Simulation summary

We ran r2SCAN on Hf₃Ge₃N₈ (C2, No. 5) and found that its lattice parameter a is 9.595 Å, its cell length b is 7.525 Å and its c-axis length is 6.714 Å. We ran r2SCAN on CdTiO₃ (Pmc2₁, No. 26) and found that its lattice parameter a is 7.612 Å, its cell length b is 5.320 Å and its c-axis length is 5.442 Å. When phosphorus incorporated on the nitrogen sublattice (5-fold site) in Li₄Sr₃Ge₂N₆ (C2/m, No. 12) (1 in every 18 substituted) is calculated with HSE06, the lattice parameter a is 6.223 Å, the cell length b is 10.06 Å, the c-axis length is 6.343 Å, the mean distance between the dopant and its 2 nearest neighbours is 2.348 Å and the relative variation of the volume per atom is 3.127 %. When Zr6AlTe2 (P31m) is calculated with r2SCAN, the lattice parameter a is 7.600 Å and the c-axis length is 3.981 Å.